Calculated properties

According to r2SCAN+U, KCaV2F9 in C2221 has an enthalpy of formation of -3.44 eV per atom. According to r2SCAN+rVV10, In2TeSe4 in I4/m has an enthalpy of formation of -0.49 eV per atom. According to r2SCAN, Ac3Cu2Si4 in C2/m has an enthalpy of formation of -0.68 eV per atom. According to r2SCAN, Bi2GaLa in P6/mmm has an enthalpy of formation of -0.68 eV per atom. In the lab, PtS2 (P-3m1) shows a formation enthalpy of -108.8 kJ/mol. According to r2SCAN+rVV10, 1T-platinum disulphide in P-3m1 has an enthalpy of formation of -0.44 eV per atom. At the r2SCAN level, ErCr4Al8 in I4/mmm shows an enthalpy of formation of -0.30 eV per atom. According to r2SCAN+rVV10, CaGaGeH in P3m1 has an enthalpy of formation of -0.54 eV per atom. At the r2SCAN level, Bi6O8S in R-3 shows an enthalpy of formation of -1.18 eV per atom. According to r2SCAN, ErAgGe in P-62m has an enthalpy of formation of -0.71 eV per atom. At the r2SCAN level, TmBO3 (thulium orthoborate) in Ama2 shows an enthalpy of formation of -3.34 eV per atom. According to HSE06, stannite copper cadmium germanium sulfide has an enthalpy of formation of -0.54 eV per atom. According to r2SCAN+rVV10, ordered TeBr0.5Cl0.5 in C2/m has an enthalpy of formation of -0.37 eV per atom.